formula & space group & method & remark & result \\
\hline
(001) tetragonal Fe₂ThSi₂ surface & I4/mmm & r2SCAN & on (001), nearest to Si and Th & barrier to splitting adsorbed NH3 in r2SCAN 0.67 eV; transition-state energy for splitting NH3 in r2SCAN -0.17 eV; energy of NH3's fragments side by side in r2SCAN -1.71 eV \\
(210) FeB-type CuYb surface & - & r2SCAN & - & barrier to splitting adsorbed NH3 in r2SCAN 0.93 eV; barrier to splitting gaseous NH3 in r2SCAN 0.07 eV; energy of NH3's fragments side by side in r2SCAN -1.43 eV; transition-state energy for splitting NH3 in r2SCAN 0.07 eV; adsorption energy of whole NH3 in r2SCAN -0.87 eV \\
(017) orthorhombic Cu₄Tm₃Si₄ surface & Immm & r2SCAN & on (017), nearest to Cu and Tm & barrier to splitting adsorbed NH3 in r2SCAN 0.88 eV; transition-state energy for splitting NH3 in r2SCAN -0.28 eV \\
(201̄) monoclinic Sn₄Cu₄Tm₃ surface & C2/m & r2SCAN & on (20−1), nearest to Sn and Tm & barrier to splitting adsorbed NH3 in r2SCAN 1.21 eV; energy of NH3's fragments side by side in r2SCAN -0.54 eV; transition-state energy for splitting NH3 in r2SCAN -0.07 eV \\